We ran HSE on the Ga_Si-Si_i associate in diamond cubic Si (#227) (remark: Ga_Si–Si_i(+1) has rearranged away from the named sites; shallow levels aren't counted) and found that its equilibrium charge state over the whole gap is 1 e.

We ran r2SCAN+U+rVV10 on Pb2Mn3O8 (#12) and found that its first-neighbor distance r(Mn–O) is 1.88 Å and its first-neighbor distance r(Pb–O) is 2.25 Å.

We ran r²SCAN on the (100) surface of ScTiRu2 (#225) (outermost layer 2 Ru, subsurface ScTi) and found that its WF is 4.13 eV.

We ran r²SCAN on the (100) surface of KNbO3 (#38) (outermost layer a half layer of KO, subsurface NbO2, from the bulk band edges) and found that its conduction band minimum below the vacuum level is 2.43 eV.

We ran DD-RSH-CAM on a H_i center in ordered Sr0.25Ca0.75O (#221) and found that its E(+/-) - E_VBM is 4.70 eV and its E_CBM - E(+/-) is 2.06 eV.

We ran r2SCAN with HSE06 band edges on a S_Se center in Cu2MgSiSeS3 (#8) (growth conditions giving the lowest defect formation energy) and found that its formation energy with the Fermi level at midgap is -0.05 eV.

We ran r²SCAN on the (100) surface of Pd5AlGe (#123) (outermost layer a half layer of Pd2Al, subsurface Pd3Ge) and found that its displacement of surface palladium atoms away from the middle of the slab is -0.11 Å and its displacement of surface aluminum atoms away from the middle of the slab is -0.50 Å.

We ran HSE on a S_O center in berlinite-type GaPO4 (6c lattice site at (0.13, 0.73, 0.8) in reduced coordinates) and found that its E(2+/+) - E_VBM is 0.77 eV, its E_CBM - E(2+/+) is 5.91 eV, its E(+/0) - E_VBM is 1.52 eV and its donor ionization energy (+/0) is 5.16 eV.

When a V_N center in Ba3Sr3Sb2N2 (#194) is calculated with r2SCAN+rVV10 with HSE06 band edges (remark: further charges may be stable), the E(3+/2+) - E_VBM is 0.04 eV, the E_CBM - E(3+/2+) is 1.31 eV, the E(2+/+) - E_VBM is 1.08 eV and the E_CBM - E(2+/+) is 0.26 eV.

When an O_i center in Li7TaO6 (#146) is calculated with r2SCAN with HSE06 band edges, the emission linewidth at 300 K for hole capture by the -1 charge state is 0.84 eV.

We ran HSE on the (130) surface of BaYCuSe3 (#63) (outermost layer Cu, subsurface Ba, from the bulk band edges) and found that its ionization potential is 4.50 eV.

We ran r²SCAN on calcite-type ScBO3 (#167) and found that its first-neighbor distance r(B–O) is 1.38 Å and its first-neighbor distance r(Sc–O) is 2.13 Å.

When an O_N center in ordered In0.75Al0.25N (#8) (Wyckoff position 2a (0.43, 0, 0.1)) is calculated with HSE, the E(+/0) - E_VBM is 1.40 eV and the donor ionization energy (+/0) is 0.01 eV.

We ran r2SCAN with HSE06 band edges on a La_Ba center in BaAgSeF (#129) (growth conditions giving the lowest defect formation energy) (remark: further charges may be stable) and found that its formation energy with the Fermi level at midgap is 0.36 eV.

When the (110) surface of ZrOS (#198) (outermost layer S, subsurface ZrOS) is calculated with r²SCAN, the calculated E_gap at the surface is 2.85 eV.

When the (010) surface of clinopyroxene CoGeO3 (outermost layer 2 O, subsurface Co, from the bulk band edges) is calculated with r2SCAN+U, the conduction band minimum below the vacuum level is 4.19 eV.